Computed values

[DFT (PBEsol)] Ca3TaN3 (space group Cmcm), neutral Ta self-interstitial (Ta_i), 28 atoms per supercell, pure elements as reference: energy of formation = 5.0 eV
[r2SCAN meta-GGA] VCo8 (space group I4/mmm), neutral H at an interstitial site (H_i), supercell of 27 atoms (remark: doubtful): largest displacement magnitude among host-lattice atoms = 0.077 angstrom